First-principles data

[RPBE//rev-vdW-DF2] reaction Ti(CH3)Cl3* → Ti(CH2)Cl3* + H* on Al-terminated γ-TiAl(110) precovered with 3.7 CH3CH(CH2)CH3 per nm², 1.37 nm² surface supercell (remark: the layer rearranges into a higher form than its reference, and a lower one may exist; the barrier may be too high, as the path starts above the reactants' lowest state; the surface itself rearranges; may include a further rebuilding of the surface; the reactant is unbound in this method, so this means little): reaction barrier measured from the adsorbed reactant = 0.50 eV
[HSE06] hafnon (HfSiO₄), complex of a boron substitutional on silicon and a fluorine substitutional on oxygen, net charge +1, electron spin 1/2, roughly Cs local symmetry: net unpaired spin on all boron atoms combined = -0.02 electrons, net unpaired spin on all fluorine atoms combined = 0.00 electrons, net unpaired spin on all hafnium atoms combined = -0.01 electrons, net unpaired spin on all oxygen atoms combined = 1.03 electrons, net unpaired spin on all silicon atoms combined = 0.00 electrons